formula & symmetry & case & method & static relative permittivity \\
\hline
PdFr$_{2}$H$_{6}$ & Fm$\bar{3}$m & at 2 GPa & PBEsol & 5.6 \\